Computed values

Crystal & Case & Theory & Remark & Ni 2p3/2 BE shift from Ni with 4 bonded C neighbors in Ni(CO)$_4$ vapor (WF of the adsorbate-free surface added) [eV] \\
\hline
adsorbate-free Cu(111) & Ni atom (in C3NiO3; bonded to 3 C, and to 3 Cu of the surface) of the adsorbed product of the step Ni(CO)4 → Ni(CO)3* + CO*, adsorbed at a surface density of 1.14 × 10¹⁴ per cm² & RPBE ΔSCF on r2SCAN+rVV10 geometries & not checked against measurements; the product may have lower forms; less sure for a transition metal in a compound & -2.88 \\